bare (110)-oriented tungsten surface, surface W atom (bonded to 10 W, and to O of the adsorbate; 0.1 Å above the adsorbate-free surface's top heavy atom) beside the adsorbed product of the step AlMe2(OiPr) → AlMe(OiPr)* + Me*, coverage 0.88 per nm² | PBEsol ΔSCF on r2SCAN+rVV10 geometries (remark: its lab check passed, but had no case like this; the product may have lower forms) | core-level W 4f7/2 binding energy (from the Fermi level, calibrated to one measured line): 31.45 eV | core-level W 4f7/2 binding-energy shift (relative to the substrate's own line): 0.06 eV
YAl3N4 in Cm, K on Al's site, an ordered alloy, on the 2a site with 4 N neighbours at a mean 1.95 Å | HSE06 (remark: this charge state isn't settled) | distance from the K atom to its nearest neighbour, N (charge +4): 2.53 Å | displacement of the K atom from the lattice site (charge +4): 1.79 Å | distance from the K atom to its nearest neighbour, N (charge +3): 2.46 Å | displacement of the K atom from the lattice site (charge +3): 1.77 Å | distance from the K atom to its nearest neighbour, N (charge -2): 2.47 Å | displacement of the K atom from the lattice site (charge -2): 0.08 Å
an O vacancy with added 2 F near the interface of Si4O5N2 on Si(001), 4.7 Å into the amorphous Si4O5N2 from interface 1 | HSE06 (remark: one site in one model; its depth differs with its charge) | net spin moment (charge state 0): 0.00 μB
TiN (titanium mononitride) in Fm-3m, cubic, random distribution of F on the N sublattice, 12.0 per 100 lattice sites, or 24% of the N sites | PBEsol | root-mean-square displacement of the atoms from their lattice sites: 0.27 Å | largest principal strain against the perfect crystal at equal volume (in any cell, uncertain by up to 2 points): 0.9 %
dissociation of adsorbed Si2H6 into 2 adsorbed SiH3 on Ru(0001) at a Cl precoverage of 5.9 nm⁻², 1.02 nm² cell | RPBE//rev-vdW-DF2 (remark: the barrier may be too low, as DFT didn't follow the whole path) | reverse activation barrier from the separately adsorbed products: 1.43 eV | energy of the transition state relative to the gas-phase reactant: -0.73 eV
α-quartz GeO2 in P3121, vacancy of Ge next to interstitial H, charge 0, C1 symmetry, local vibrational mode: the highest of 4, mainly a stretch of O-H | HSE06 at r2SCAN's lattice | harmonic wavenumber: 3733 cm-1
transition state for the gas-phase ligand-exchange reaction HfH2Cl2 + SiH4 → HfH3Cl + SiH3Cl, singlet path | ωB97X-D3(BJ) | Si-Cl distance (forming bond): 2.28 Å | Si-Cl Mayer bond order (forming bond): 0.73
hexagonal lanthanum(III) oxide, substitutional vanadium impurity at the lanthanum site, net spin 3 μB at charge -1 and 4 μB at charge -2, in a metastable form at charge -2 | r2SCAN | mass-weighted displacement ΔQ between the charge states (-1/-2): 2.74 amu^½ Å | largest displacement of an atom between the charge states (-1/-2): 0.12 Å